{"compound": "Co4AgAl5", "space_group": "P4/mmm", "system": "(110) surface, 8.0 Å film", "method": "DFT (LDA)", "DOS within ~0.2 eV of EF [states/eV per atom]": 0.627}
{"compound": "PdCs2I2Cl4(100) surface", "space_group": "I4/mmm", "system": "t_film = 8.0 Å", "method": "DFT (r2SCAN)", "specific surface energy [J/m2]": 0.14}
{"compound": "InNiPtHf", "space_group": "F-43m", "method": "MACE-MPA-0 (machine-learned potential)", "remark": "without LO-TO splitting", "highest Γ-point phonon frequency [cm⁻¹]": 150}
{"compound": "CuNi4Y2P3", "space_group": "P-4m2", "system": "neutral antisite Cu on the Ni sublattice (site 3 of 3), supercell size: 40 atoms", "method": "DFT (r2SCAN)", "DOS within ~0.4 eV of EF [states/eV per atom]": 0.502}